Simulation summary

Calculations on a-ZrO2 with a largely disordered AgPb metal gate with r2SCAN with HSE06 band edges (remark: a learned potential made the glass; doubtful) yield a Schottky barrier height for holes of 3.71 eV.
Calculations on a PtSeTe/WSe2 heterobilayer with r2SCAN+rVV10 with HSE06 band edges (remark: this method failed a lab check: barrier for holes) yield a VBO (bottom layer − the top layer) of -0.392 eV.
Calculations on P-3m1 PtTe2(0001) on P21/m NbSe3(10-1) with r2SCAN+rVV10 yield an ideal work of separation of 0.30 J m-2, a closest atomic contact across the interface of 3.29 Å and a Φ(film) − Φ(substrate) of -0.28 eV.
Calculations on Ca2Al2O5(010) [Ima2] with a NiAs(10-10) [P6_3/mmc] overlayer with r2SCAN+rVV10 (remark: this method failed a lab check: work of separation) yield an ideal work of separation of 0.83 J m-2.
Calculations on LaOCl(001) with a TiAl(101) overlayer with r2SCAN+rVV10 with HSE06 band edges yield a Schottky barrier height for electrons of 1.38 eV.
Calculations on the AlAs(110) [F-43m]/CuInS2(110) [I-42d] heterointerface with HSE06 yield a VBO (film − the substrate) of 0.22 eV.
With r2SCAN with HSE06 band edges, we obtain for the ZnTe(001)/Zn interface (remark: this method failed a lab check: a barrier's change between two contacts on one III–V crystal; this method failed a lab check: a barrier's change between two nitrides or other such compounds on Si or Ge) a Schottky barrier height for electrons of 0.97 eV and a Schottky barrier height for holes of 0.99 eV.
Calculations on the a-Zr0.8Ca0.2O1.8/GaN insulator-semiconductor interface with r2SCAN with hybrid band edges (remark: a learned potential made the glass) yield a hole tunneling barrier of 1.137 eV.
With r2SCAN+rVV10, we obtain for ZrSSe on GaTe an areal binding energy of 13.22 meV/Å², an interlayer distance of 3.604 Å and an interface dipole energy of 0.179 eV.
With r2SCAN, we obtain for substitutional N on the Si site at the MoSi2(110)/Si(001) interface (1.12×10¹⁴ per cm²) (remark: another sort of site lies lower; an idealized interface; this method failed its lab check) an interstitial energy in the silicon interior with respect to the main interface site of 1.79 eV, an energy change on moving the impurity from the main interface site to a substitutional site in the silicon interior of 1.87 eV, an E(Si site, 7th Si atomic layer) − E(main interface site) of 1.78 eV, an energy for Si-site substitution in the third atomic layer of Si with respect to the main interfacial site of 0.40 eV, an energy difference ΔE (substitutional site in the 2nd Si atomic plane minus main interfacial site) of 0.28 eV and an energy change on moving from the main interface site to an interstitial site in the interface of -0.43 eV.
With HSE06 + SOC, we obtain for InGaSb (In content 25%)/InAsSb (Sb content 43.75%), coherently strained to (110)-oriented In0.25Ga0.75Sb a CBO (second layer − the first layer) of -0.492 eV, a VBO (first layer − the second layer) of 0.228 eV, a calculated band gap of the first layer of 0.319 eV and a calculated band gap of the second layer of 0.055 eV.
With r2SCAN+rVV10 with HSE06 band edges, we obtain for the Rb2O(100) [Fm-3m]/AlGa3N4(010) [Cm] [wurtzite (11-20)] heterointerface a VBO (film − the substrate) of 2.73 eV and a CBO (film − the substrate) of 1.74 eV.
Calculations on SrHBr(001) [P4/nmm] with a Ca(100) [Fm-3m] overlayer with r2SCAN+rVV10 (remark: this method failed a lab check: work of separation) yield an ideal work of separation of 0.25 J m-2.
With r2SCAN+rVV10, we obtain for P63/mmc Ru(0001) on Fm-3m LaMg3(111) an ideal work of separation of 3.17 J m-2, a closest atomic contact across the interface of 2.68 Å and a Φ(film) − Φ(substrate) of 1.48 eV.
With r2SCAN+rVV10 with HSE06 band edges, we obtain for the MgF2(110) [P4_2/mnm]/ScPdSb(110) [F-43m] heterointerface a VBO (film − the substrate) of -7.44 eV and a CBO (film − the substrate) of 1.80 eV.
Calculations on the WS2(0001) [P6_3/mmc]/GaAsO4(0001) [P3_121] heterointerface with r2SCAN+rVV10 with HSE06 band edges yield a VBO (film − the substrate) of 3.25 eV and a CBO (film − the substrate) of -0.56 eV.